DFT results

According to TASK on r²SCAN+rVV10 geometries, tetragonal (P4mm) PbTiO₃(001) sandwiched between short-circuited Pt(001) electrodes (17 cation planes thick, ending in TiO2, fcc Pt strained to fit the film, abrupt single-domain model, with Zr in place of all the outermost cations at its top interface, polarized toward the top interface) (remark: the same calculation in HSE06 missed its lab check; a band edge is near the Fermi level in r2SCAN+rVV10, so carriers may spill into the film) has an electron barrier height for polarization directed away from the interface of 1.33 eV, an electron SBH at the interface on the head side of the polarization vector of 2.06 eV, a Schottky barrier for holes ΦBp (P away from the contact) of 1.25 eV and a φBp at the interface where P points from the film into the electrode of 0.51 eV.
At the PBEsol with a finer k-mesh on r²SCAN+rVV10 geometries level, a W(110)/m-ZrO₂(001) (P21/c)/W(110) capacitor under short-circuit boundary conditions (8 cation planes thick, clamped to the polar phase's lattice, twofold axis a along the polar phase's long axis, bcc W strained to fit the film, abrupt single-domain model) (remark: the same calculation in HSE06 missed its lab check) shows an average electron Schottky barrier of the top and bottom interfaces of 0.66 eV and a two-interface average hole barrier Φh of 2.97 eV.
According to PBEsol on r²SCAN+rVV10 geometries, a hexagonal wurtzite Ga₀.₆₇Sc₀.₃₃N(0001) slab between the Nb-terminated (111) surfaces of two NbN electrodes shorted together (8-cation-plane alloy slab with ordered zigzag chains of the minor cation, NbN in the NaCl structure epitaxially strained to the slab, atomically abrupt contacts, no domain walls) (remark: the same calculation in HSE06 missed its lab check; the electrode is strained by up to 6.2%) has an electron barrier height for polarization directed away from the interface of 1.00 eV, an electron SBH at the interface on the head side of the polarization vector of 0.83 eV, a Schottky barrier for holes ΦBp (P away from the contact) of 2.05 eV and a φBp at the interface where P points from the film into the electrode of 2.23 eV.
At the TASK on r²SCAN+rVV10 geometries level, a shorted capacitor of polar (Pca21) Hf0.5Zr0.5O2 (111) between Ru(0001) electrodes (6 cation planes thick, ordered alloy, at +2% biaxial strain, hcp Ru strained to fit the film, abrupt single-domain model, polarization counted from cubic fluorite) (remark: the same calculation in HSE06 missed its lab check) shows an electron barrier height for polarization directed away from the interface of 2.23 eV, an electron SBH at the interface on the head side of the polarization vector of 2.42 eV, a Schottky barrier for holes ΦBp (P away from the contact) of 3.03 eV and a φBp at the interface where P points from the film into the electrode of 2.84 eV.
According to PBEsol on r²SCAN+rVV10 geometries, (001)-oriented o-HfO₂ (Pca2_1) between two shorted SrVO₃(001) electrodes terminated by SrO planes (8 cation planes thick, cubic perovskite SrVO3 strained to fit the film, abrupt single-domain model, polarization counted from cubic fluorite) (remark: the same calculation in HSE06 missed its lab check; the electrode is strained by up to 7.2%; sensitive to spin) has an electron barrier height for polarization directed away from the interface of 1.83 eV, an electron SBH at the interface on the head side of the polarization vector of 2.27 eV, a Schottky barrier for holes ΦBp (P away from the contact) of 2.62 eV and a φBp at the interface where P points from the film into the electrode of 2.17 eV.
At the PBEsol with a finer k-mesh on r²SCAN+rVV10 geometries level, a hexagonal wurtzite GaN(0001) slab between the O-terminated (101) surfaces of two IrO₂ electrodes shorted together (single-domain slab with 8 cation planes, rutile-structured IrO₂ strained to match it) (remark: the same calculation in HSE06 missed its lab check; the electrode is strained by up to 5.6%; an interface reacted; in GaN, electron barriers came out too high and hole barriers too low) shows an electron barrier height for polarization directed away from the interface of 0.50 eV, an electron SBH at the interface on the head side of the polarization vector of 1.10 eV, a Schottky barrier for holes ΦBp (P away from the contact) of 1.41 eV and a φBp at the interface where P points from the film into the electrode of 0.81 eV.
At the RPBE on r²SCAN+rVV10 geometries level, the Mo/o-Hf₀.₅Zr₀.₅O₂/Mo stack in short circuit ((001)-oriented Pca2_1 film, (110)-oriented metal) (abrupt single-domain model, ordered alloy of 8 cation layers, bcc Mo coherently strained to the film, cubic fluorite as the polarization reference, full La substitution of the terminal cations and 1/2 O vacancies per terminal cation at the top interface, polarized downward) (remark: the same calculation in HSE06 missed its lab check) shows an electron barrier height for polarization directed away from the interface of 2.04 eV, an electron SBH at the interface on the head side of the polarization vector of 1.27 eV, a Schottky barrier for holes ΦBp (P away from the contact) of 2.10 eV and a φBp at the interface where P points from the film into the electrode of 2.88 eV.
At the TASK on r²SCAN+rVV10 geometries level, a shorted capacitor of tetragonal (P4mm) BaTiO3 (001) between Pt(001) electrodes (16 cation planes thick, ending in TiO2 below and BaO above, fcc Pt strained to fit the film, abrupt single-domain model, polarized toward the top interface, reached by spontaneous reversal from the opposite polarity) (remark: the same calculation in HSE06 missed its lab check) shows an electron barrier height for polarization directed away from the interface of 0.58 eV, an electron SBH at the interface on the head side of the polarization vector of 1.29 eV, a Schottky barrier for holes ΦBp (P away from the contact) of 2.06 eV and a φBp at the interface where P points from the film into the electrode of 1.35 eV.
According to HSE06 band edges on the r²SCAN+rVV10 line-up, the W/o-Hf₀.₅Zr₀.₅O₂/W stack in short circuit ((001)-oriented Pca2_1 film, (110)-oriented metal) (8 cation planes thick, ordered alloy, bcc W strained to fit the film, abrupt single-domain model, polarization counted from cubic fluorite, with 1/2 O removed and 1/2 F added for each outermost cation at its top interface, polarized away from the top interface) (remark: this method missed its lab check) has an electron barrier height for polarization directed away from the interface of 1.82 eV, an electron SBH at the interface on the head side of the polarization vector of 2.32 eV, a Schottky barrier for holes ΦBp (P away from the contact) of 3.96 eV and a φBp at the interface where P points from the film into the electrode of 3.46 eV.
According to TASK on r²SCAN+rVV10 geometries, a wurtzite AlN(0001) thin-film capacitor with its top and bottom Al(001) electrodes shorted together (film thickness 8 cation planes, face-centered cubic aluminum strained in-plane to match the film, atomically sharp interfaces, single-domain state) (remark: the same calculation in HSE06 missed its lab check; an electrode reconstructed) has an electron barrier height for polarization directed away from the interface of 3.04 eV, an electron SBH at the interface on the head side of the polarization vector of 3.14 eV, a Schottky barrier for holes ΦBp (P away from the contact) of 2.97 eV and a φBp at the interface where P points from the film into the electrode of 2.87 eV.
At the LDA on r²SCAN+rVV10 geometries level, the Nb/o-Hf₀.₅Zr₀.₅O₂/Nb stack in short circuit ((001)-oriented Pca2_1 film, (110)-oriented metal) (8 cation layers, ordered cation arrangement, mismatch taken up by straining the bcc Nb, abrupt interfaces, no domain walls, P = 0 taken at cubic fluorite) (remark: the same calculation in HSE06 missed its lab check) shows an electron barrier height for polarization directed away from the interface of 0.88 eV, an electron SBH at the interface on the head side of the polarization vector of 0.70 eV, a Schottky barrier for holes ΦBp (P away from the contact) of 3.13 eV and a φBp at the interface where P points from the film into the electrode of 3.31 eV.
According to LDA on r²SCAN+rVV10 geometries, a shorted capacitor of tetragonal (P4mm) BaTiO3 (001) between SrO-ended SrIrO3(001) electrodes (17 cation planes thick, ending in TiO2, cubic perovskite SrIrO3 strained to fit the film, abrupt single-domain model) (remark: the same calculation in HSE06 missed its lab check; a band edge may be pinned at the Fermi level) has an electron barrier height for polarization directed away from the interface of 0.73 eV, an electron SBH at the interface on the head side of the polarization vector of 0.16 eV, a Schottky barrier for holes ΦBp (P away from the contact) of 1.04 eV and a φBp at the interface where P points from the film into the electrode of 1.60 eV.
At the r²SCAN+rVV10 level, tetragonal (P4mm) PbTiO₃(001) sandwiched between short-circuited Ag(001) electrodes (17 cation planes thick, ending in PbO, fcc Ag strained to fit the film, abrupt single-domain model) (remark: the same calculation in HSE06 missed its lab check; the electrode is strained by up to 5.0%; sensitive to the k-mesh; a band edge is near the Fermi level in r2SCAN+rVV10, so carriers may spill into the film) shows an electron barrier height for polarization directed away from the interface of 1.53 eV, an electron SBH at the interface on the head side of the polarization vector of 0.10 eV, a Schottky barrier for holes ΦBp (P away from the contact) of 0.44 eV and a φBp at the interface where P points from the film into the electrode of 1.87 eV.
According to r²SCAN+rVV10, a ferroelectric o-phase (Pca21) Hf₀.₅Zr₀.₅O₂ (001) layer between two grounded Ti-terminated TiN (111) contacts (8 cation planes thick, ordered alloy, rock-salt TiN strained to fit the film, abrupt single-domain model, polarization counted from cubic fluorite, with 1 O removed for each outermost cation at its top interface, polarized toward the top interface) (remark: the same calculation in HSE06 missed its lab check; a band edge is near the Fermi level in r2SCAN+rVV10, so carriers may spill into the film) has an electron barrier height for polarization directed away from the interface of 0.82 eV, an electron SBH at the interface on the head side of the polarization vector of 0.16 eV, a Schottky barrier for holes ΦBp (P away from the contact) of 3.75 eV and a φBp at the interface where P points from the film into the electrode of 4.42 eV.
According to RPBE on r²SCAN+rVV10 geometries, (0001)-oriented wurtzite AlN between short-circuited (110)-oriented TiN electrodes (8 cation layers, mismatch taken up by straining the rock-salt TiN, abrupt interfaces, no domain walls) (remark: the same calculation in HSE06 missed its lab check; the electrode is strained by up to 6.0%) has an electron barrier height for polarization directed away from the interface of 3.12 eV, an electron SBH at the interface on the head side of the polarization vector of 1.75 eV, a Schottky barrier for holes ΦBp (P away from the contact) of 1.17 eV and a φBp at the interface where P points from the film into the electrode of 2.55 eV.
At the PBEsol with a finer k-mesh on r²SCAN+rVV10 geometries level, a hexagonal wurtzite Al₀.₇₅Y₀.₂₅N(0001) slab between the Nb-terminated (111) surfaces of two NbN electrodes shorted together (8-cation-plane alloy slab with ordered zigzag chains of the minor cation, NbN in the NaCl structure epitaxially strained to the slab, atomically abrupt contacts, no domain walls) (remark: the same calculation in HSE06 missed its lab check; the electrode is strained by up to 7.4%; an electrode reconstructed) shows an electron barrier height for polarization directed away from the interface of 0.64 eV, an electron SBH at the interface on the head side of the polarization vector of 0.92 eV, a Schottky barrier for holes ΦBp (P away from the contact) of 2.08 eV and a φBp at the interface where P points from the film into the electrode of 1.80 eV.